Within r2SCAN+rVV10, the point defect Ru_Rh in AuRhSn2 (No. 164) (sublattice concentration 1/9) is found to have a substitution energy of 1.00 eV. A (1 0 0)-oriented surface of F3Li2Rb (No. 139) (7.7 Å thick) was studied in HISS, where its ionization energy equals 9.17 eV. Within rev-vdW-DF2, a 2D sheet of ordered Hf0.75Zr0.25STe (No. 6) (2-layer stack) (remark: doubtful) is found to have a work function of 5.11 eV. Within DFT (r2SCAN), the (110) surface of VPdAu (I4mm) (3.9 Å film) is found to have a density of states within about 0.2 eV of the Fermi level of 0.817 states/eV per atom and a spin polarisation near the Fermi level of 65.90 %.